Calculated properties

Ca4Ag4BiSb3 (No. 6) was studied in r2SCAN+D3(BJ)-ATM, where its E_f equals -0.77 eV/atom.

Ti2CoIn (No. 12) was studied in DFT (LDA) (remark: doubtful: it includes the strain energy of another functional's geometry), where its E_f equals -0.31 eV/atom.